First-principles data

Ir2CoSi6 (#164) by PET-OMat-S (machine-learned potential) => lowest optical-branch frequency at the BZ center (negative for an imaginary mode) 67.50 1/cm
ordered Sn0.4Si0.6 (#8), -1% biaxial strain in the (001) plane by SevenNet-0 (machine-learned potential) => lowest optical-branch frequency at the BZ center (negative for an imaginary mode) 49.20 1/cm
Al7Rh3MoW (#149) by MACE-MPA-0 (machine-learned potential) => lowest optical-branch frequency at the BZ center (negative for an imaginary mode) 66.41 1/cm
BaZrTe3 (P63/mmc) by SevenNet-0 (machine-learned potential) => lowest optical-branch frequency at the BZ center (negative for an imaginary mode) -29.94 1/cm
ZrCdAu6Se6 (#146) by PBEsol => lowest optical-branch frequency at the BZ center (negative for an imaginary mode) 17.42 1/cm
ordered CdSe0.5Te0.5 (#156), +1.6% biaxial strain in the (0001) plane, other dimensions held by PET-OMat-S (machine-learned potential) => lowest optical-branch frequency at the BZ center (negative for an imaginary mode) 33.80 1/cm
HfYC2 (#166), on the lattice of YNbC2 by PBEsol => lowest optical-branch frequency at the BZ center (negative for an imaginary mode) 177.6 1/cm
BeAgN (#14) by PET-MAD-S 1.6 (machine-learned potential) => lowest optical-branch frequency at the BZ center (negative for an imaginary mode) 46.13 1/cm
ordered AlAs0.5P0.5 (#115), +1.5% uniaxial strain along [001] by PBE+D3(BJ) => lowest optical-branch frequency at the BZ center (negative for an imaginary mode) 115.6 1/cm, average ε_∞ 8.713
SbSe3 (P4/mmm), +3.6% shear strain between [001] and [100] by r²SCAN => lowest optical-branch frequency at the BZ center (negative for an imaginary mode) 42.69 1/cm
MnAgSi (#216) by SevenNet-l3i5 (machine-learned potential) => lowest optical-branch frequency at the BZ center (negative for an imaginary mode) 142.3 1/cm
Sn2Au3Sb2 (#8) by PET-OMat-S (machine-learned potential) => lowest optical-branch frequency at the BZ center (negative for an imaginary mode) 10.38 1/cm
Mn3Fe3Sn2N2 (P-4m2) by PET-OMat-S (machine-learned potential) => lowest optical-branch frequency at the BZ center (negative for an imaginary mode) 78.92 1/cm
Li3NbTe3S (R3m) by SevenNet-l3i5 (machine-learned potential) => lowest optical-branch frequency at the BZ center (negative for an imaginary mode) 33.98 1/cm
ordered Hf0.5Zr0.5O2, ultrathin sheet, +2% uniaxial strain in its plane, at right angles to a shortest lattice vector by PET-MAD-S 1.6 (machine-learned potential) => lowest optical-branch frequency at the BZ center (negative for an imaginary mode) 71.43 1/cm
In2SrSi2 (#139) by PBE => lowest optical-branch frequency at the BZ center (negative for an imaginary mode) 65.37 1/cm
TaHf (#123) by PBE => lowest optical-branch frequency at the BZ center (negative for an imaginary mode) 73.77 1/cm
ordered W0.5Mo0.5 (#65) by PBE => lowest optical-branch frequency at the BZ center (negative for an imaginary mode) 137.3 1/cm
CsCl-type RuV, +2% biaxial strain in the (001) plane by PBE => lowest optical-branch frequency at the BZ center (negative for an imaginary mode) 65.86 1/cm
Ni3Co3Mg2C2 (#47) by PET-OMat-S (machine-learned potential) => lowest optical-branch frequency at the BZ center (negative for an imaginary mode) 90.74 1/cm
RuO2 (#136) by optB88-vdW => lowest optical-branch frequency at the BZ center (negative for an imaginary mode) 162.4 1/cm
Ag3Ni (#65) by PBE => lowest optical-branch frequency at the BZ center (negative for an imaginary mode) 43.14 1/cm
Ti2LaKO6 (#38), +1% biaxial strain in the (001) plane by r²SCAN => lowest optical-branch frequency at the BZ center (negative for an imaginary mode) -81.65 1/cm
hexagonal ZnTe (#186) by PBE => lowest optical-branch frequency at the BZ center (negative for an imaginary mode) 43.14 1/cm
ordered Mg0.5Zn0.5WO4 (#3) by PET-OMAD-S (machine-learned potential) => lowest optical-branch frequency at the BZ center (negative for an imaginary mode) 91.67 1/cm
YSc2N3 (Immm) by PET-OMat-S (machine-learned potential) => lowest optical-branch frequency at the BZ center (negative for an imaginary mode) 145.1 1/cm
hexagonal Ge2Sb2Te5 (P-3m1), -0.8% biaxial strain in the (0001) plane by LDA => lowest optical-branch frequency at the BZ center (negative for an imaginary mode) 14.14 1/cm
Sn5C3Ge2 (#44) by PET-OMat-S (machine-learned potential) => lowest optical-branch frequency at the BZ center (negative for an imaginary mode) 33.08 1/cm
AgRu (#123) by SevenNet-0 (machine-learned potential) => lowest optical-branch frequency at the BZ center (negative for an imaginary mode) 87.54 1/cm
V2GdGe2 (#139) by PET-OMat-S (machine-learned potential) => lowest optical-branch frequency at the BZ center (negative for an imaginary mode) 122.6 1/cm
ordered BaNb0.5Ta0.5O3 (#123) by MACE-MPA-0 (machine-learned potential) => lowest optical-branch frequency at the BZ center (negative for an imaginary mode) 78.04 1/cm
SnGeInSb3Te8 (#6) by PET-OMat-S (machine-learned potential) => lowest optical-branch frequency at the BZ center (negative for an imaginary mode) 20.24 1/cm